Calculated properties

r²SCAN+rVV10 gives Ni2Te (space group Cmcm) (+1% biaxial strain in the (010) plane) a near-Fermi-level density of states (DOS, window half-width ≈ 0.2 eV) of 1.068 states/eV per atom, a strain energy per atom of 1.027 meV atom⁻¹ and an avg. in-plane stress (+ = tension) of 0.851 GPa.
r2SCAN predicts that CaIr2Ti2 (space group No. 139) has a cell volume per atom of 19.4 Å^3/atom.
PBEsol gives LaPdP (space group F-43m) a lowest zone-centre optic mode frequency (negative when imaginary) of 115.7 cm-1 and a Δn (ne − no) of 0.000.
GAM gives Mo6Nb (space group No. 166) a theoretical VBM–CBM gap of 0.00 eV.